| Crystal | Space group | Case | Theory | Theoretical minimum direct band gap [eV] |
|---|---|---|---|---|
| ordered W0.5Mo0.5Se0.75Te1.25 | P3m1 | [0001] axis strained by +2%, remaining dimensions unchanged | GLLB-SC | 0.509 |